Calculated properties

Task: estimate the r2SCAN meta-GGA result for a Zn atom (bonded to 4 O; 2.66 Å from the defect) at interstitial H (charge -1; as H on metal; nearest metals In at 1.9 Å, In at 2.0 Å, Zn at 2.7 Å, In at 3.2 Å and In at 3.4 Å) in amorphous indium-zinc oxide (5:1 In:Zn) (remark: such values missed their lab check; a learned potential made the glass; usually not the lowest form at this charge).
Answer: ⁶⁷Zn quadrupolar coupling constant C_Q -13.3 MHz and asymmetry η_Q of the quadrupole coupling tensor 0.19

Task: estimate the HSE06 hybrid DFT result for the Ti_La defect in hexagonal lanthana (charge +2, spin 1/2, about Cs symmetry, nucleus: La with 7 O at 2.35 to 2.83 Å, 4.98 Å from the atom with the most spin, mean of 2 alike) (remark: the isotropic part lacks core polarization).
Answer: smallest-magnitude principal value of the HFC tensor A(¹³⁹La) 1.20 MHz, intermediate-magnitude principal value of the ¹³⁹La hyperfine tensor 1.33 MHz and principal ¹³⁹La hyperfine coupling of largest magnitude 3.10 MHz

Q: What does DD-RSH-CAM give for the Br_P defect in Ga3AlP4 in P-43m (an ordered alloy) (remark: this charge state isn't settled)?
A: The Br–Al nearest-neighbour bond length for charge +2 is 2.57 Å, the distance of the Br atom from the lattice site, charge +2 is 0.02 Å, the Br–Al nearest-neighbour bond length for charge +1 is 2.52 Å, the distance of the Br atom from the lattice site, charge +1 is 0.03 Å, the Br–Al nearest-neighbour bond length for charge 0 is 2.46 Å and the distance of the Br atom from the lattice site, charge 0 is 0.02 Å.

Task: estimate the PBEsol on HSE06 geometries result for the Co_Hf defect in hafnium silicate in I41/amd (charge +1, spin 3, about C1 symmetry, nucleus: Co with 5 O at 1.93 to 2.13 Å, part of the defect and with the most spin) (remark: transition-metal guests' couplings missed their lab check; a lower, rearranged state exists; the ground state is unsure; the orbital term is left out, and may be large).
Answer: isotropic HFC a_iso for cobalt-59 -94.5 MHz and anisotropic ⁵⁹Co hyperfine parameter b (A∥ = a + 2b) 10.4 MHz

Q: What does r2SCAN+rVV10//rev-vdW-DF2 give for the HCHO adsorbate on the Ru(0001) slab with a pre-existing adlayer of 1.9 Cp rings/nm² (1.59 nm² cell) (remark: the same calculation in rev-vdW-DF2 missed its lab check on clean surfaces; the clean surface's cell may differ in width)?
A: The coverage-induced change in adsorption energy from the clean surface (positive if weaker) is -0.11 eV.

Q: What does HSE06 on r2SCAN geometries give for an In atom (bonded to 6 O; 3.34 Å from the defect) at an O vacancy holding two H (charge +2; as one H on metal and a hydroxyl; the missing O was bonded to 3 In and 1 Zn; nearest metals In at 2.1 Å, In at 2.1 Å, Zn at 2.5 Å, In at 2.6 Å and Zn at 3.2 Å) in a-InGaZnO (In:Ga:Zn = 2:1:3) (remark: such values missed their lab check, which had only other elements; a learned potential made the glass)?
A: The ¹¹⁵In C_Q is -107 MHz.

Q: What does r2SCAN+rVV10 give for a wurtzite Al0.86Sc0.14N(0001) slab between two MoSi2(110) contacts held at equal potential (8 cation planes thick, ordered alloy with zigzag chains of the rarer cation, tetragonal MoSi2 strained to fit the film, abrupt single-domain model, planes counted from the interface that the polarization points away from) (remark: not checked against measurements; the electrode is strained by up to 7.5%; an electrode reconstructed)?
A: The out-of-plane polar cation–anion displacement in cation layer 7 is 0.56 Å and the out-of-plane polar cation–anion displacement in cation layer 8 is 0.60 Å.

Q: What does HSE06-D3(BJ)//r2SCAN+rVV10 give for the etch step (*Ge)GeH2F + H2O(g) → *GeH + GeH2F(OH)(g) (H2O breaking the last Ge-Ge back bond) on H-terminated Ge(111) (one H per surface Ge atom) (1.25 nm² cell) (remark: its k-points omit Γ, so the gap may be too wide)?
A: The position of the slab's lowest empty electronic level after the step and loss of any gaseous product (vacuum level set to zero) is -3.06 eV.

Task: estimate the r2SCAN+rVV10 result for the band of the Zn-C stretch of CH2 bonded to C and Zn (one mode per cell) at the reacting site after the step ZnEt2 → ZnEt* + Et* on Ir(111) (clean) (1.0 nm² cell) (remark: noisy force constants; the product may have lower forms).
Answer: Cartesian harmonic force constant k coupling the two atoms along their bond 9.2 eV/Å²

Q: What does DD-PBE0 on HSE06 geometries give for Nb on Zr's site next to Si on Zr's site in monoclinic ZrO2 in P21/c (charge -1, spin 1, about C1 symmetry, nucleus: O with 2 Zr at 2.04 to 2.12 Å and 1 Nb at 2.18 Å, 2.18 Å from the atom with the most spin)?
A: The isotropic ¹⁷O HFCC is 1.00 MHz, the A_dip(¹⁷O) (A∥ = A_iso + 2A_dip) is 1.76 MHz, the e²qQ/h for ¹⁷O is 1.18 MHz and the local spin population from Voronoi analysis is 0.051 electrons.

Q: What does DFT-LDA give for (Mg, Zr) co-doped layered hexagonal AlN with 8.33% Mg and 8.33% Zr on the cation sites, layers held flat (clamped to the wurtzite phase's (0001) plane at -3% biaxial strain, one quasi-random Al40Mg4Zr4N48 cell) (remark: not checked against measurements)?
A: The lattice constant a is 3.063 Å and the cell length c is 4.621 Å.

Task: estimate the PBE0-D3(BJ)//ωB97X-D3(BJ) result for the gas-phase dissociative ionization e⁻ + BMe(NMe2) → BMe + NMe2⁺ (rearranged) + 2 e⁻ (remark: not checked against measurements).
Answer: E_th (thermochemical, 0 K) 10.22 eV

Task: estimate the RPBE//r2SCAN+rVV10 result for the etch step Br(g) → Br (on its neighbour Si), with the surface's Si-Si parted (the first reaction of Br• near the Si-Si dimer bond of (*Si)2(*SiF)SiF) on Si(100)-(2×1) slab fully F-capped at the dimers, one F per dimer atom (1.18 nm² cell) (remark: not checked against measurements; the path was followed in a higher electronic state; without the halogen atom's spin-orbit coupling).
Answer: ΔE from the separated reactants to the product -0.75 eV

Task: estimate the B3LYP-D4/C-PCM result for the intermediate in the aqueous cleavage of the Si-O bond of Si(OH)2-O in the ring Si(OH)2O(SiH2O)2 (a cluster model of strained SiO2) by HO2⁻ (keeping its O-O bond) (3 further explicit waters, etchant at 1 mol/L, associative path; at this point: adduct).
Answer: silicon–oxygen separation along the bond to the leaving group 1.757 Å

Q: What does r2SCAN meta-GGA give for the Ti_B defect in zinc-blende boron nitride (net spin 1 μB at charge 0 and 2 μB at charge -1)?
A: The mass-weighted displacement ΔQ between charge states 0 and -1 is 0.57 amu^½ Å and the max. atomic displacement, 0/-1 is 0.06 Å.

Q: What does DD-RSH-CAM give for the Sr_Li defect in ferroelectric lithium niobate in R3c (remark: this method missed its lab check on levels)?
A: The ZPL (h⁺ capture at q = 0) is 5.28 eV, the Franck-Condon shift d_FC for capture of a hole by a center of charge 0 is 0.98 eV, the average phonon energy ⟨ħω⟩ for hole trapping at a defect of charge 0 is 89 meV, the HR factor S, lower limit (h⁺ capture, charge state 0) is 10.9, the classical NMP hole-capture barrier (initial charge state 0) is 4.74 eV and the peak emission energy E_em for hole capture at charge 0 (if radiative) is 4.31 eV.